First-principles data

Within PBE0-D3(BJ)//ωB97X-D3(BJ), the O-transfer channel of the gas-phase RhCl(PF3) + N2O reaction leading to RhOCl(PF3) + N2 (remark: the same calculation in ωB97M-V missed its lab check on activation energies) is found to have an activation enthalpy at 298 K (from separated reactants, triplet path) of 68.5 kJ/mol.
Within r2SCAN-D4//ωB97X-D3(BJ), the gas-phase protolysis MoCl5 + N2H4 → Mo(NH2NH)Cl4 + HCl (remark: the same calculation in ωB97M-V missed its lab check on activation energies) is found to have an activation enthalpy at 298 K (from separated reactants, doublet path) of -44.4 kJ/mol.
Within r2SCAN-D4//PBE0-D3(BJ), the gas-phase reaction SiF3(O2CH) → SiHF3 + CO2 (remark: not checked against measurements) is found to have an activation enthalpy at 298 K (one step) of 210.5 kJ/mol.
Within PBE0-D3(BJ), the gas-phase reaction GeEt4 → GeHEt3 + C2H4 (remark: not checked against measurements) is found to have an activation enthalpy at 298 K (one step) of 363.1 kJ/mol and an activation entropy at 298 K and 1 bar (one step) of 6 J/(mol K).
Within PBE0-D3(BJ)//ωB97X-D3(BJ), the gas-phase reaction H2O + cyclo[OSiH2OSiH2OSiH2] → HOSiH2OSiH2OSiH2OH (second reactant: a molecular model of a siloxane ring of three Si; surface modeled: silica) (remark: not checked against measurements) is found to have an activation enthalpy at 298 K (from separated reactants, singlet path) of 96.8 kJ/mol.
Within ωB97M-V//PBE0-D3(BJ), the gas-phase reaction Y(OiPr)3 + NH3 → Y(NH2)(OiPr)2 + iPrOH (remark: not checked against measurements; the saddle lies below the separated products; the reactants first form a complex; the barrier from the reactants' complex may be much higher) is found to have an activation enthalpy at 298 K (one step, from separated reactants) of -30.2 kJ/mol, a Gibbs energy of activation at 298 K and 1 bar (one step, from separated reactants) of 23 kJ/mol, a Gibbs energy of activation at 500 K and 1 bar (one step, from separated reactants) of 60 kJ/mol and a Gibbs energy of activation at 700 K and 1 bar (one step, from separated reactants) of 97 kJ/mol.
the gas-phase reaction Zr(MeCp)2Me(OMe) + H2O → Zr(MeCp)Me(OH)(OMe) + MeCpH was studied in CCSD(T)//PBE0-D3(BJ) (remark: not checked against measurements; the barrier from the reactants' complex may be much higher), where its activation enthalpy at 298 K (one step, from separated reactants) equals 95.2 kJ/mol.
the gas-phase abstraction Ni(acac)2 + CH3 → Ni(CH3C(O)CHC(CH2)O)(acac) + CH4 (acac: acetylacetonate) was studied in PBE0-D3(BJ)//ωB97X-D3(BJ) (remark: the same calculation in ωB97M-V missed its lab check on activation energies; a ground state's spin is unsure), where its activation enthalpy at 298 K (from separated reactants, quartet path) equals 22.6 kJ/mol.
the gas-phase reaction CH3CH(CH3)OH → CH3CHCH2 + H2O was studied in CCSD(T)//PBE0-D3(BJ) (remark: the same calculation in ωB97M-V missed its lab check on main-group barriers), where its activation enthalpy at 298 K (one step) equals 271.5 kJ/mol.
Within PW6B95-D3(BJ)//ωB97X-D3(BJ), the gas-phase reaction Ru(chd)(CO)2 + Si(OH)(NH2)3 → RuH(OSi(NH2)3)(chd)(CO)2 (second reactant: a molecular model of a silanol on nitride; surface modeled: silicon nitride; chd: 1,3-cyclohexadiene) (remark: not checked against measurements; part of the path wasn't followed, so the barrier may be higher) is found to have an activation enthalpy at 298 K (from separated reactants, singlet path) of 89.1 kJ/mol.
the gas-phase reaction Ti(OEt)4 → TiH(OEt)3 + MeCHO was studied in r2SCAN-D4//PBE0-D3(BJ) (remark: not checked against measurements; the saddle lies below the separated products), where its activation enthalpy at 298 K (one step) equals 203.6 kJ/mol.
the gas-phase silylation Ru(Me-amd)2(CO)2 + SiH4 → Ru(Me-amd)(SiH3)(CO)2 + HMe-amd (HMe-amd: N,N'-dimethylacetamidine, Me-amd: N,N'-dimethylacetamidinate) was studied in ωB97M-V//ωB97X-D3(BJ) (remark: not checked against measurements), where its activation enthalpy at 298 K (from separated reactants, singlet path) equals 53.8 kJ/mol.
Within CCSD(T)//ωB97X-D3(BJ), the gas-phase reaction HfCl4 + cyclo[CH2SiH2CH2SiH2] → Hf(CH2SiH2CH2SiH2Cl)Cl3 (second reactant: a molecular model of a carbosilane ring of two Si; surface modeled: a low-k organosilicate) (remark: not checked against measurements; another of the model's groups binds in the highest saddle, which may lie too low; its basis overbinds saddles with such heavy atoms, so the barrier is probably too low) is found to have an activation enthalpy at 298 K (from separated reactants, singlet path) of 93.0 kJ/mol.
the gas-phase reaction AlH2(EtCp) → AlH2(CH3) + cyclo[C(CH2)CHCHCHCH] was studied in r2SCAN-D4//PBE0-D3(BJ) (remark: the same calculation in ωB97M-V missed its lab check on main-group barriers; a bond opens before this saddle, over an unknown barrier), where its activation enthalpy at 298 K (one step) equals 178.6 kJ/mol.
Within PBE0-D3(BJ)//ωB97X-D3(BJ), the gas-phase reaction HfCp2Cl2 + Si(OH)(CH3)(OSiH3)2 → Hf(OSi(CH3)(OSiH3)2)Cp2Cl + HCl (second reactant: a molecular model of a silanol beside a methyl; surface modeled: a low-k organosilicate) (remark: not checked against measurements; the saddle lies below the separated products) is found to have an activation enthalpy at 298 K (from separated reactants, singlet path) of -14.9 kJ/mol.
Within ωB97M-V//PBE0-D3(BJ), the gas-phase reaction BiH2(vinyl) → BiH + C2H4 (remark: not checked against measurements; the products need a change of spin) is found to have an activation enthalpy at 298 K (one step) of 123.6 kJ/mol, a Gibbs energy of activation at 298 K and 1 bar (one step) of 125 kJ/mol, a Gibbs energy of activation at 500 K and 1 bar (one step) of 125 kJ/mol and a Gibbs energy of activation at 700 K and 1 bar (one step) of 126 kJ/mol.
Within PBE0-D3(BJ)//ωB97X-D3(BJ), gas-phase silyl group transfer between MoO2Cl2 and SiH4 producing MoO2(SiH3)Cl and HCl (remark: not checked against measurements) is found to have an activation enthalpy at 298 K (from separated reactants, singlet path) of 145.5 kJ/mol.
the gas-phase reaction Sn(tBu)Cl3 → SnHCl3 + Me2C=CH2 was studied in CCSD(T)//PBE0-D3(BJ) (remark: not checked against measurements), where its activation enthalpy at 298 K (one step) equals 322.1 kJ/mol.
gas-phase silyl group transfer between AlH(CH3)2 and SiHCl3 producing Al(SiCl3)(CH3)2 and H2 was studied in ωB97M-V//ωB97X-D3(BJ) (remark: not checked against measurements), where its activation enthalpy at 298 K (from separated reactants, singlet path) equals 97.6 kJ/mol.
Within PW6B95-D3(BJ)//ωB97X-D3(BJ), the gas-phase oxidative addition WCp2 + NH3 → WH(NH2)Cp2 (remark: the same calculation in ωB97M-V missed its lab check on activation energies; strong spin-orbit coupling is left out) is found to have an activation enthalpy at 298 K (from separated reactants, triplet path) of 139.8 kJ/mol.
the gas-phase silylation Si(CH3)3(N(CH3)2) + Si2H6 → CH3N(CH3)Si(CH3)2SiH3 + SiH3CH3 was studied in PW6B95-D3(BJ)//ωB97X-D3(BJ) (remark: not checked against measurements), where its activation enthalpy at 298 K (from separated reactants, singlet path) equals 312.4 kJ/mol.
Within ωB97M(2)//PBE0-D3(BJ), the gas-phase reaction In(OiPr)3 → InH(OiPr)2 + Me2CO (remark: not checked against measurements) is found to have an activation enthalpy at 298 K (one step) of 124.0 kJ/mol.
Within r2SCAN-D4//PBE0-D3(BJ), the gas-phase reaction AsH2Et → AsH + C2H6 (remark: not checked against measurements; the products need a change of spin) is found to have an activation enthalpy at 298 K (one step) of 198.8 kJ/mol.
Within r2SCAN-D4//ωB97M-V, the gas-phase reaction TiEt4 + HF → TiEt3F + C2H6 (remark: not checked against measurements; the reactants first form a complex; the barrier from the reactants' complex may be much higher) is found to have an activation enthalpy at 298 K (one step, from separated reactants) of -21.3 kJ/mol.
the abstraction reaction PtCl2(CO)2 + CH3 → PtCl(CO)2 + CH3Cl in the gas phase was studied in CCSD(T)//ωB97X-D3(BJ) (remark: the same calculation in ωB97M-V missed its lab check on activation energies; strong spin-orbit coupling is left out; its basis overbinds saddles with such heavy atoms, so the barrier is probably too low), where its activation enthalpy at 298 K (from separated reactants, doublet path) equals 62.3 kJ/mol.
Within r2SCAN-D4//ωB97X-D3(BJ), the gas-phase reaction Si(CH3)3(N(CH3)2) + Si(OH)3(Si(OH)3) → Si(CH3)3(Si(OH)3) + Si(OH)3(N(CH3)2) (second reactant: a molecular model of an oxygen vacancy, which is an Si-Si bond; surface modeled: silica) (remark: not checked against measurements; part of the path wasn't followed, so the barrier may be higher) is found to have an activation enthalpy at 298 K (from separated reactants, singlet path) of 104.8 kJ/mol.
the gas-phase reaction MoCl5 + HOSiH2OSiH2OH → Mo(OSiH2OSiH2OH)Cl4 + HCl (second reactant: a molecular model of a pair of neighbouring silanols; surface modeled: silica) was studied in PBE0-D3(BJ)//ωB97X-D3(BJ) (remark: not checked against measurements; a proton relay through the neighboring OH wasn't searched, and can be far lower), where its activation enthalpy at 298 K (from separated reactants, doublet path) equals -12.2 kJ/mol.
the gas-phase reaction MoCl5 + Si(OCH3)(OSiH3)3 → Mo(OSi(OSiH3)3)Cl4 + CH3Cl (second reactant: a molecular model of a methoxy group; surface modeled: silica) was studied in PW6B95-D3(BJ)//ωB97X-D3(BJ) (remark: not checked against measurements), where its activation enthalpy at 298 K (from separated reactants, doublet path) equals 132.5 kJ/mol.
Within ωB97M-V//PBE0-D3(BJ), the gas-phase reaction HfCp(OiPr)3 → HfCp(OH)(OiPr)2 + propene (remark: not checked against measurements) is found to have an activation enthalpy at 298 K (one step) of 263.3 kJ/mol, a Gibbs energy of activation at 298 K and 1 bar (one step) of 261 kJ/mol, a Gibbs energy of activation at 500 K and 1 bar (one step) of 259 kJ/mol and a Gibbs energy of activation at 700 K and 1 bar (one step) of 257 kJ/mol.
the gas-phase reaction RhO2 → Rh + O2 was studied in CCSD(T)//PBE0-D3(BJ) (remark: the same calculation in ωB97M-V missed its lab check on main-group barriers; the saddle lies below the separated products; a large T1 diagnostic; the program warned about an electronic state), where its activation enthalpy at 298 K (one step) equals 364.4 kJ/mol.
the gas-phase reaction Cu(NEt2) → CuH + EtN=CHMe was studied in ωB97M(2)//PBE0-D3(BJ) (remark: not checked against measurements), where its activation enthalpy at 298 K (one step) equals 135.1 kJ/mol.
Within ωB97M(2)//PBE0-D3(BJ), the gas-phase reaction SiH3(OMe) → SiH2 + MeOH (remark: not checked against measurements) is found to have an activation enthalpy at 298 K (one step) of 320.6 kJ/mol.